Simulation summary

- amorphous In-Ga-Zn-O (In:Ga:Zn = 4:2:3), Zn atom (neighbours O at 1.93, 1.95, 1.96 and 1.99 Å; nearest metal Zn at 2.99 Å; 4.02 Å from the defect) at interstitial H (charge 0; as H on metal; nearest metals Zn at 1.8 Å, Ga at 2.6 Å, Zn at 2.8 Å, In at 2.8 Å and In at 3.1 Å): LAK on r²SCAN geometries (remark: a learned potential made the glass; the structure isn't a minimum in HSE06; the isotropic part lacks core polarization; this form is never the stable one in HSE06) Fermi contact term a_iso for ⁶⁷Zn 0.4 MHz, principal ⁶⁷Zn hyperfine coupling constant of smallest magnitude -0.7 MHz, zinc-67 principal hyperfine parameter A of intermediate magnitude -1.6 MHz, zinc-67 principal hyperfine parameter A of largest magnitude 3.3 MHz
- the reaction Al(Me-amd)* → Al* + Me-amd* on Al-terminated θ-CuAl2(001), Me-amd: N,N'-dimethylacetamidinate: rev-vdW-DF2 TS Al···N distance (bond cleavage) 2.70 Å, magnitude of the imaginary frequency at the transition state in the rigid-slab approximation 69 cm^-1, net Bader charge of the adsorbate at the transition state -0.78 e, zero-point energy contribution to the forward activation barrier 0.03 eV
- zinc-blende InP (F-43m), Mn on In's site, charge -1, 5 unpaired electrons, no free-carrier scattering, 1e20 defects/cm³, 300 K, relaxation-time approximation: PBEsol (partly with r²SCAN force constants) + T-matrix and Boltzmann transport (remark: the same calculation in r2SCAN missed its lab check on dopants that give free carriers; the defect's scattering is probably a little low; leaves out scattering by the defect's spin or reorientation; the change in the bonds probably reaches beyond the atoms calculated) frequency up to which the spectral thermal conductivity integrates to 50% of κ_lat 1.2 THz, phonon mean free path Λ corresponding to a normalized cumulative thermal conductivity of 50% 540 nm
- 4H-silicon carbide, P_{C}-Hᵢ complex, 4H polytype, charge +1, spin 1/2, on the hexagonal site of C, about Cs symmetry, nucleus: Si with 3 C at 1.85 to 1.86 Å and 1 P at 2.18 Å, 3.88 Å from the atom with the most spin: HSE06 (remark: this charge is never the stable one; the isotropic part lacks core polarization) A_iso(²⁹Si) -75.4 MHz, axial component b of the ²⁹Si hyperfine tensor (A∥ = a + 2b) -17.3 MHz
- α-cristobalite SiO2(101) with 4.9 single silanols per nm², C atom (in CH4Cl2HfN; bonded to 3 H and N) of the adsorbed product of the step O-HfCl3* + MeNH2 → O-HfCl2(NHMe)* + HCl (earlier: HfCl4 binds at O-H and loses Cl as HCl), coverage 0.61 per nm²: PBEsol ΔSCF on r²SCAN+rVV10 geometries (remark: its lab check passed, but had no case like this; the product may have lower forms) EB(C 1s) (adsorbate-free surface E_vac = 0, calibrated to one experimental line) 291.04 eV
- amorphous In-Ga-Zn-O (In:Ga:Zn = 1:1:4), O atom (bonded to 4 Zn at 1.95 to 2.02 Å), defect-free quenched configuration #3: LAK on r²SCAN geometries (remark: such values missed their lab check; a learned potential made the glass) C_Q(¹⁷O) -1.27 MHz
- scandium-doped bulk AlN in the graphite-like hexagonal phase (sheets held planar, 41.7% doping on a cation basis, dopants filling neighboring sheets one by one), unstrained Al₂₈Sc₂₀N₄₈ supercell: r²SCAN+rVV10 cell volume normalized per cation site 22.54 Å3, c/a ratio 1.209
- clean (110) surface of NiAl, C atom (in C2H6Ga; bonded to 3 H and Ga; one of 2 alike) of reacted GaMe3 (split into C2H6Ga (on Ni) and CH3 (on Al and Ni)), adsorbate coverage of 1.08 per nm²: PBEsol ΔSCF on r²SCAN+rVV10 geometries (remark: not checked against measurements; other products may be lower) C 1s core-level shift relative to C bonded to 3 H and Ga in gas-phase GaMe3, with the work function of the adsorbate-free surface added -1.47 eV
- diamond cubic silicon (#227), As_{Si}-Va_{Si} complex, spin-polarized, total moment 0 μB at charge state +1 and 1 μB at charge state 0: HSE06 (remark: such energies were too low in their lab check) vertical emission energy for radiative electron capture at charge state +1 0.79 eV, E_opt (vertical), electron photoionization to the conduction band from charge 0 1.08 eV, vertical emission energy for recombination of a valence band hole with the defect in charge state 0 0.06 eV, vertical optical ionization energy, hole to the valence band, initial charge state +1 0.35 eV
- bare TiN(100) slab, reaction butanal → C4H8O* (in which its C bonds to the surface's N), supercell area of 1.16 nm²: r²SCAN+rVV10 (remark: not checked against measurements) final-state energy with products adsorbed, relative to reactants at infinite separation -1.20 eV
- an isolated pair of neutral H and Ni atoms, lowest electronic state found, head-on collision, by centre-of-mass energy: scalar-relativistic Hartree-Fock (remark: not checked against measurements) internuclear separation at closest approach for E = 1000 eV 0.1568 Å, internuclear separation at closest approach for E = 3000 eV 0.0782 Å
- gaseous PO2I, name: iododioxophosphorus: ωB97X-D3(BJ) P–O distance (center to ligand) 1.451 Å, r(P-I) 2.344 Å, angle subtended at P by I and O 113 deg, bond angle ∠(O–P–O) 134 deg